First-principles data

formula; symmetry; system; functional; remark; result
Sc6SiAs2Se3; C2/m; -; r²SCAN+SOC; -; density of states within about 0.4 eV of the Fermi level 0.333 states/eV per atom
Mo7RuN8; P3m1; -; r²SCAN; -; density of states within about 0.4 eV of the Fermi level 0.354 states/eV per atom
Pt7PdGe2Si6; Pm; neutral germanium vacancy (V_Ge) (next to 6 Pt and 2 Si), 32 atoms/cell; AM05; -; density of states within about 0.4 eV of the Fermi level 0.259 states/eV per atom
Ti5Ir6Zn; C2/m; neutral zinc-on-iridium antisite defect (Zn_Ir) (next to 4 Ir, 6 Ti and 2 Zn), 24 atoms/cell; GGA-PBEsol; -; density of states within about 0.4 eV of the Fermi level 0.716 states/eV per atom
Sc3TaNb2C6; C2/m; neutral niobium-on-scandium antisite defect (Nb_Sc) (site 2 of 2), 36 atoms/cell; HSE; -; density of states within about 0.4 eV of the Fermi level 0.133 states/eV per atom
BaSrNiPtPb6; Amm2; -; rMGGAC; -; density of states within about 0.4 eV of the Fermi level 0.409 states/eV per atom
Ti2CrIr; P4/mmm; -; r²SCAN; doubtful: a missing or small moment may come from starting with too little spin, or none; density of states within about 0.4 eV of the Fermi level 0.827 states/eV per atom
Ti6CoGa2; P-62m; neutral titanium vacancy (V_Ti) (14-fold site), 27 atoms/cell; HSE; -; density of states within about 0.4 eV of the Fermi level 0.732 states/eV per atom
SrNiGa3; I4mm; Si substituting for Ga (6-fold site), 6.67% Si; MS0; -; density of states within about 0.4 eV of the Fermi level 0.466 states/eV per atom
Sc3Pd4Ag; R-3m; neutral palladium vacancy (V_Pd) (next to 3 Ag, 6 Pd and 5 Sc), 32 atoms/cell; GAM; -; density of states within about 0.4 eV of the Fermi level 0.680 states/eV per atom
diiron silicide; P-3m1; -; HSE; -; "density of states within about 0.4 eV of the Fermi level 0.376 states/eV per atom; spin polarisation near the Fermi level -23.18 %; largest spin moment on one atom 2.966 μB"
Pd2In; Pnma; Pt substituting for Pd (site 1 of 2), 1 in 16; HSE; -; density of states within about 0.4 eV of the Fermi level 0.305 states/eV per atom
gold(II) fluoride; Cmce; -; rVV10; -; "density of states within about 0.4 eV of the Fermi level 0.461 states/eV per atom; shear modulus (Hill average) 10.69 GPa; Young's modulus (Hill average) 29.65 GPa; Poisson's ratio (Hill average) 0.387"
Ni3In; Pm-3m; -; DFT-LDA; -; "density of states within about 0.4 eV of the Fermi level 1.232 states/eV per atom; spin polarisation near the Fermi level -22.29 %; largest spin moment on one atom 0.218 μB"
NbV4Pt5; P4/mmm; Fe substituting for Pt (site 3 of 3), 20% Fe; DFT-LDA; -; density of states within about 0.4 eV of the Fermi level 0.953 states/eV per atom
Y3IrRhPtZn3; P3; -; HISS; -; density of states within about 0.4 eV of the Fermi level 0.441 states/eV per atom
2H-tantalum disulphide; -; zirconium substitutional on tantalum (Zr_Ta), substitution level 1/8; r²SCAN+D3(BJ); doubtful: the cells may differ in a second way, such as a distortion that only some of them made, so their differences needn't come from the stated change; density of states within about 0.4 eV of the Fermi level 0.525 states/eV per atom
SrPd2Ge2; I4/mmm; -; r²SCAN; -; density of states within about 0.4 eV of the Fermi level 0.517 states/eV per atom
Co3Ni3Si4; Pmm2; -; GGA-PBEsol; -; "density of states within about 0.4 eV of the Fermi level 0.738 states/eV per atom; spin polarisation near the Fermi level -16.91 %; largest spin moment on one atom 0.590 μB"
dinickel germanide; P63/mmc; -; HSE; -; density of states within about 0.4 eV of the Fermi level 0.396 states/eV per atom
NbPd12Sn3; P4/mmm; neutral tin-on-palladium antisite defect (Sn_Pd) (site 2 of 5), 32 atoms/cell; HSE; -; density of states within about 0.4 eV of the Fermi level 0.371 states/eV per atom
ordered Hf0.25Zr0.75N; C2/m; carbon substitutional on nitrogen (C_N) (next to 1 Hf and 5 Zr), doped with 12.5% carbon; optB88-vdW; -; density of states within about 0.4 eV of the Fermi level 0.295 states/eV per atom
ordered Sb2AsTe1.5Se0.5; Cm; -; r²SCAN+D3(BJ); -; "density of states within about 0.4 eV of the Fermi level 0.164 states/eV per atom; energy of mixing from Sb2AsTe2 and Sb2AsSe2 in the C2/m structure 8.913 meV/atom"
barium hexafluoridorhodate(IV); R-3m; oxygen substitutional on fluorine (O_F), doped with 8.33% oxygen; optPBE-vdW; -; "density of states within about 0.4 eV of the Fermi level 0.442 states/eV per atom; spin polarisation near the Fermi level -34.93 %; net spin moment of the cell 3 μB; largest spin moment on one atom 0.929 μB"